reaction Ru(Me-amd)2(CO)2* → Ru(Me-amd)2(CO)* + CO* on Al/Ru-terminated RuAl(110), Me-amd: N,N'-dimethylacetamidinate / rev-vdW-DF2 (remark: the barrier may be too low, as DFT didn't follow the whole path) / breaking Ru-C bond distance at the TS 2.43 angstrom / absolute value of the transition-state imaginary frequency, frozen slab 80 cm^-1 / net Bader charge on the adsorbate in the activated complex -1.62 e / ΔZPE‡ (forward) -0.02 eV
reaction Ru(C2H5)Cp(CO)2* + O* → Ru(C2H5)Cp(CO)* + CO2* on Ru(10-15) precovered with 5.9 O per nm², slab cell with a surface area of 1.69 nm² / rev-vdW-DF2 (remark: the barrier may be far too high, as the path may not begin at the reactant's lowest pose; the layer rearranges into a higher form than its reference, and a lower one may exist; the search may have missed a lower arrangement of the layer; the barrier may be too low, as DFT didn't follow the whole path; DFT didn't follow the whole path) / breaking Ru-C bond distance at the TS 2.03 angstrom / C-O bond length in the transition state (forming bond) 1.71 angstrom / absolute value of the transition-state imaginary frequency, frozen slab 350 cm^-1 / net Bader charge on the adsorbate in the activated complex -1.32 e / ΔZPE‡ (forward) -0.02 eV